{"formula": "InGaZnO₄ in a low-density amorphous state at 5.24 g/cm³", "case": "O atom (neighbours Ga at 1.81 Å (which has 4 O), Ga at 1.87 Å (4 O), In at 2.23 Å (6 O)), defect-free, quenched sample 3, 1 eV broadening, energy scale calibrated to ZnO's measured peak", "xc": "r2SCAN with a full core hole", "remark": "such values missed their lab check; a learned potential made the glass", "O K-edge absorption onset at a cross section of 0.25 Mb [eV]": 532.32, "O K-edge XAS intensity-weighted average energy (IWAE, 528–548 eV) [eV]": 538.52, "O K-edge XAS peak position (1st of 2 peaks) [eV]": 536.4, "energy of the 2nd of 2 peaks in the O K-edge XANES [eV]": 546.3}